With LAK on r2SCAN geometries, we obtain for R3m InGaZnO₄ with 11.1% of the Ga atoms replaced by Sc (1.4×10²¹ cm⁻³) (Ga and Zn on separate crystal planes, periodically arranged neutral dopants, cell fixed to the undoped r2SCAN one, spin-orbit interaction omitted) (remark: not checked against measurements) a mean height above the valence-band top of the Sc d level resonant with the conduction band of 5.54 eV, a bottom of the Sc d level in the conduction band, measured from the valence band maximum of 5.19 eV, a top of the Sc d states in the conduction band, measured from the valence band maximum of 6.17 eV, an occupancy of the Sc d level in the conduction band of 0.0 % and a degree of localisation on Sc of the Sc d level in the conduction band of 60 %.